DFT-r2SCAN gives Si: silicon with 1 As and 1 Sb added, and 3 Si removed, in charge state −1, structure 8d05f1 an energy relative to the initial configuration of -1.06 eV. PBEsol predicts that TiN: the TiN(001) surface with 2 O and 1 H added, and 1 N removed, structure 38d566 has an energy relative to the initial configuration of -0.40 eV. DFT-r2SCAN predicts that In2O3: In2O3 with 4 F added and 1 O removed, in charge state −1, structure 26af9a has an energy relative to the initial configuration of -0.05 eV. DFT-r2SCAN predicts that InP: the InP(110) surface with 2 O and 4 H added, and 1 P removed, structure 690907 has an energy relative to the initial configuration of -2.76 eV. PBEsol predicts that SiC: 4H-SiC with 1 B, 2 C and 1 O added, and 1 Si removed, in charge state −1, structure cf2124 has an energy relative to the initial configuration of 1.01 eV. PBEsol gives HfO2: monoclinic HfO2 with 1 Si and 2 H added, and 1 Hf and 1 O removed, in charge state −2, structure 526209 an energy relative to the initial configuration of -1.22 eV. DFT-r2SCAN gives AlN: AlN with 1 C and 3 O added, and 1 Al and 2 N removed, in charge state −1, structure c6dff5 an energy relative to the initial configuration of -3.36 eV. PBEsol predicts that MgO: MgO with 3 N added, in charge state +1, structure ef9cbe has an energy relative to the initial configuration of -4.95 eV. PBEsol gives GaAs: GaAs with 2 N and 1 O added, and 1 As removed, in charge state +1, structure a672e3 an energy relative to the initial configuration of -0.91 eV. PBEsol predicts that SiO2: α-quartz with 1 F, 1 N and 3 H added, in charge state −1, structure 443a34 has an energy relative to the initial configuration of -0.89 eV. DFT-r2SCAN predicts that ZrO2: monoclinic ZrO2 with 2 H added, structure 0525fc has an energy relative to the initial configuration of -2.72 eV. PBEsol gives Al2O3: α-Al2O3 with 1 Hf and 1 Mg added, and 3 Al removed, in charge state −1, structure 934268 an energy relative to the initial configuration of -0.23 eV.